DFT results

Formula; Space group; Case; Functional; Result
Sc2Zn; I4/mmm; (100) surface, 8.1 Å film; DFT-LDA; DOS near E_F (about ±0.2 eV) 1.337 states/eV per atom
NiIn6Bi2; P-62m, no. 189; (10-10) facet, 13.8 Å film; HISS; DOS near E_F (about ±0.2 eV) 0.331 states/eV per atom
Sc3Ag3Te2Se4; C2/m; -; PET-MAD-S 1.6+D3(BJ) (machine-learned potential); "G_Hill 22.57 GPa; modulus of elasticity (Hill average) 60.72 GPa; highest phonon frequency at q = 0 for the cell used in the calculation 259.5 cm⁻¹; energy relative to the composition-weighted average of ScAgTe2 and ScAgSe2 in their P-3m1 forms 4.764 meV/atom; Poisson's ratio (Hill) 0.345; isotropic aggregate V_P 3.916 km/s"
In4AlP2Sb3; C2; -; PBEsol+D3; calculated band gap 0.2 eV